6-layer MoS<sub>2</sub> in AbA BcB CaC BcB CaC AbA stacking, stacking listed bottom to top, anions in uppercase / DFT (LDA) (remark: not checked against measurements) / average electrostatic potential at the atoms of layer 2 relative to those of layer 1 (layers numbered from the bottom): -68.8 mV / average electrostatic potential at the atoms of layer 3 relative to those of layer 2 (layers numbered from the bottom): -81.0 mV / average electrostatic potential at the atoms of layer 4 relative to those of layer 3 (layers numbered from the bottom): 78.9 mV / average electrostatic potential at the atoms of layer 5 relative to those of layer 4 (layers numbered from the bottom): -81.4 mV / average electrostatic potential at the atoms of layer 6 relative to those of layer 5 (layers numbered from the bottom): -96.6 mV
4-layer stack of GaS in AbbA CaaC BccB CbbC stacking, stacking listed bottom to top, anions in uppercase / rev-vdW-DF2 with spin-orbit coupling (remark: not checked against measurements) / average electrostatic potential at the atoms of layer 2 relative to those of layer 1 (layers numbered from the bottom): 23.4 mV / average electrostatic potential at the atoms of layer 3 relative to those of layer 2 (layers numbered from the bottom): 16.8 mV / average electrostatic potential at the atoms of layer 4 relative to those of layer 3 (layers numbered from the bottom): -7.1 mV